HSE06 on r²SCAN geometries gives an O atom (bonded to 1 In, 1 Ga and 1 Zn; 3.55 Å from the defect) at an O vacancy holding two H (charge +2; as one H on metal and a hydroxyl; the missing O was bonded to 2 Ga and 1 Zn; nearest metals Ga at 1.6 Å, Zn at 2.7 Å, Ga at 2.8 Å, Ga at 2.8 Å and Ga at 3.1 Å) in a-InGaZnO (In:Ga:Zn = 1:2:1) (remark: such values missed their lab check; a learned potential made the glass) an oxygen-17 quadrupolar coupling C_Q of -3.69 MHz. r²SCAN gives an O atom (neighbours Ga at 1.93 Å (which has 5 O), Ga at 1.95 Å (5 O), In at 2.08 Å (5 O), Ga at 2.29 Å (5 O); 2.43 Å from the defect) at interstitial H (charge -1; as H on metal; nearest metals Ga at 1.5 Å, In at 2.2 Å, Ga at 2.7 Å, Ga at 3.1 Å and Ga at 3.2 Å) in amorphous ternary oxide containing indium and gallium in a mole ratio of 1 to 5 (remark: such values missed their lab check; a learned potential made the glass; usually not the lowest form at this charge) an oxygen-17 quadrupolar coupling C_Q of 2.91 MHz and a quadrupolar asymmetry parameter ηQ of 0.73. LAK on r²SCAN geometries gives an O atom (bonded to 3 Ga; 3.01 Å from the defect) at an O vacancy (charge +2; the missing O was bonded to 2 Ga and 2 Zn; nearest metals Zn at 2.1 Å, Ga at 2.5 Å, Ga at 2.6 Å, Ga at 2.6 Å and Zn at 2.7 Å) in amorphous ternary oxide containing gallium and zinc in a mole ratio of 1 to 2 (remark: such values missed their lab check; a learned potential made the glass) an oxygen-17 quadrupolar coupling C_Q of -4.93 MHz. LAK on r²SCAN geometries gives an O atom (bonded to 1 In and 3 Ga; 2.72 Å from the defect) at an O vacancy holding two H (charge 0; as two H on metals; the missing O was bonded to 2 In and 1 Ga; nearest metals Ga at 1.9 Å, Ga at 2.7 Å, In at 2.9 Å, Ga at 3.2 Å and In at 3.3 Å) in amorphous In-Ga oxide (In:Ga = 1:2) (remark: such values missed their lab check; a learned potential made the glass) an oxygen-17 quadrupolar coupling C_Q of 2.64 MHz. HSE06 on r²SCAN geometries gives an O atom (bonded to 2 In and 2 Zn; 3.07 Å from the defect) at an O vacancy with one H 3.6 Å away (charge -1; as H on metal; the missing O was bonded to 3 In and 1 Zn; the metals nearest to the vacant site are In at 1.7 Å, In at 2.0 Å, In at 2.3 Å, In at 3.5 Å and In at 3.9 Å) in amorphous In-Ga-Zn oxide (In:Ga:Zn = 10:1:1) (remark: such values missed their lab check; a learned potential made the glass; it may ionize in a larger cell; metals trap two of the electrons, and in HSE06 such forms are almost never as stable as charge +1) an oxygen-17 quadrupolar coupling C_Q of 1.18 MHz. r²SCAN gives an O atom (bonded to 2 In and 2 Zn; 2.78 Å from the defect) at an O vacancy holding two H (charge 0; as two H on metals; the missing O was bonded to 4 In; nearest metals In at 2.2 Å, In at 2.3 Å, In at 2.4 Å, In at 2.8 Å and Zn at 3.0 Å) in amorphous In-Ga-Zn oxide (In:Ga:Zn = 2:1:3) (remark: such values missed their lab check; a learned potential made the glass) an oxygen-17 quadrupolar coupling C_Q of -2.75 MHz and a quadrupolar asymmetry parameter ηQ of 0.17. r²SCAN with semicore states predicts that an O atom (bonded to 2 In and 2 Zn at 2.02 to 2.56 Å) in a-InGaZnO (In:Ga:Zn = 2:1:2) (defect-free, quenched sample 6) (remark: such values missed their lab check; a learned potential made the glass) has an oxygen-17 quadrupolar coupling C_Q of 4.01 MHz. r²SCAN with semicore states gives an O atom (bonded to 2 Ga and 2 Zn at 1.90 to 2.32 Å) in amorphous In-Ga-Zn oxide (In:Ga:Zn = 1:3:6) (defect-free, quenched sample 8) (remark: such values missed their lab check; a learned potential made the glass) an oxygen-17 quadrupolar coupling C_Q of -3.95 MHz. HSE06 on r²SCAN geometries predicts that an O atom (of a hydroxyl; neighbours Zn at 1.88 Å (which has 4 O), Zn at 1.98 Å (4 O); H at 0.986 Å; 0.99 Å from the defect) at interstitial H (charge -1; as a hydroxyl; nearest metals Zn at 2.2 Å, Zn at 2.4 Å, Ga at 2.5 Å, Ga at 3.0 Å and Ga at 3.0 Å) in amorphous ternary oxide containing gallium and zinc in a mole ratio of 1 to 1 (remark: such values missed their lab check; a learned potential made the glass; metals trap two of the electrons; includes a lasting rearrangement of the glass) has an oxygen-17 quadrupolar coupling C_Q of 6.86 MHz and a quadrupolar asymmetry parameter ηQ of 0.29. LAK on r²SCAN geometries predicts that an O atom (bonded to 4 Zn at 1.92 to 2.04 Å) (the lower in coupling of 2 such) in amorphous ternary oxide containing indium and zinc in a mole ratio of 1 to 5 (defect-free, quenched sample 3) (remark: such values missed their lab check; a learned potential made the glass) has an oxygen-17 quadrupolar coupling C_Q of -2.12 MHz. r²SCAN gives an O atom (bonded to 4 Zn; 3.34 Å from the defect) at an O vacancy holding one H (charge -1; as H on metal; the missing O was bonded to 1 Ga and 3 Zn; nearest metals Ga at 1.6 Å, Zn at 1.7 Å, Zn at 2.1 Å, Zn at 2.2 Å and Zn at 3.0 Å) in amorphous Ga-Zn oxide (Ga:Zn = 1:5) (remark: such values missed their lab check; a learned potential made the glass; it may ionize in a larger cell; metals trap two of the electrons, and in HSE06 such forms are almost never as stable as charge +1) an oxygen-17 quadrupolar coupling C_Q of -1.24 MHz and a quadrupolar asymmetry parameter ηQ of 0.55. r²SCAN predicts that an O atom (bonded to 4 In; 3.11 Å from the defect) at an O vacancy holding one H (charge +1; as H on metal; the missing O was bonded to 3 In; nearest metals In at 2.1 Å, In at 2.2 Å, In at 2.9 Å, In at 3.7 Å and In at 3.7 Å) in a-InGaZnO (In:Ga:Zn = 4:1:1) (remark: such values missed their lab check; a learned potential made the glass) has an oxygen-17 quadrupolar coupling C_Q of 2.40 MHz and a quadrupolar asymmetry parameter ηQ of 0.64.